{"formula": "rhombohedral PtWSe4", "sg": "R-3m", "xc": "r2SCAN+rVV10", "electronic density of states near the Fermi level (within about 0.2 eV) [states/eV per atom]": 0.226}